Na8GeP4 (Fd-3m) | r²SCAN | closest Ge–P contact distance 2.41 Å | closest Na–Ge contact distance 2.90 Å | closest Na–P contact distance 2.96 Å
BaLa2Pt9 (R-3m) | r²SCAN | first-neighbor distance r(Pt–Pt) 2.72 Å | closest La–Pt contact distance 3.12 Å | closest Ba–Pt contact distance 3.20 Å
LaCoAl (P2_1/c) | r²SCAN | closest Co–Al contact distance 2.38 Å | closest La–Co contact distance 2.44 Å
Sr2CoZnN (P4/mmm) | r²SCAN | closest Co–N contact distance 1.79 Å | closest Sr–N contact distance 2.72 Å | closest Sr–Zn contact distance 3.26 Å
SiNCl (Pca21) | r2SCAN+rVV10 | closest Si–N contact distance 1.72 Å | closest Si–Cl contact distance 2.03 Å
Na3Ag5Cl8 (R-3m) | r²SCAN | closest Ag–Cl contact distance 2.78 Å | closest Na–Cl contact distance 2.79 Å
Sn3Te3Se (P21/m) | r2SCAN+rVV10 | closest Sn–Se contact distance 2.97 Å | closest Sn–Te contact distance 2.97 Å
RbLiNd2Mo4O16 (C2/c) | r²SCAN | closest Mo–O contact distance 1.73 Å | closest Li–O contact distance 2.03 Å | closest Nd–O contact distance 2.37 Å | closest Rb–O contact distance 2.79 Å
C8H14N4OS (P-1) | r2SCAN+rVV10 | closest H–N contact distance 1.02 Å | closest C–H contact distance 1.09 Å | closest C–O contact distance 1.23 Å | closest C–N contact distance 1.30 Å | first-neighbor distance r(C–C) 1.46 Å | closest C–S contact distance 1.74 Å
BaW2O6(TeO3) (Pnma) | r²SCAN | closest W–O contact distance 1.75 Å | closest Te–O contact distance 1.89 Å | closest Ba–O contact distance 2.68 Å
CrMnIrSi (F-43m) | r²SCAN | closest Cr–Mn contact distance 2.55 Å | closest Cr–Si contact distance 2.55 Å | closest Mn–Ir contact distance 2.55 Å
Pd4AuSb (C2/m) | r²SCAN | first-neighbor distance r(Pd–Pd) 2.78 Å | closest Pd–Sb contact distance 2.80 Å | closest Pd–Au contact distance 2.81 Å
Sr3Zn4Ga2 (C2/m) | r²SCAN | closest Zn–Ga contact distance 2.62 Å | closest Sr–Zn contact distance 3.22 Å
CaPaWO6 (P-31c) | r²SCAN | closest W–O contact distance 1.97 Å | closest Pa–O contact distance 2.19 Å | closest Ca–O contact distance 2.41 Å
Na2UTi2Te6 (C2/m) | r2SCAN+rVV10 | closest Ti–Te contact distance 2.84 Å | closest U–Te contact distance 3.04 Å | closest Na–Te contact distance 3.15 Å
Rh2ZrSb (P6_3/mmc) | r²SCAN | closest Rh–Sb contact distance 2.63 Å | closest Rh–Zr contact distance 2.88 Å